First-principles data

At the HSE06 level, a neutral vacancy on the zinc sublattice (VZn) (site 5 of 7) in MgZn7O8 (Cm, No. 8) (32-atom supercell) shows a calculated largest energy gap near the Fermi level of 1.896 eV, a calculated energy separation between the highest filled and lowest empty states of 0.339 eV, a total magnetic moment per cell of 2 μ_B and a maximum spin magnetic moment on a single atom of 0.547 μ_B.

At the HISS level, the BaAgSF(100) surface (P4/nmm, No. 129) (slab thickness = 12.6 Å) shows an E_vac − E_VBM of 4.78 eV.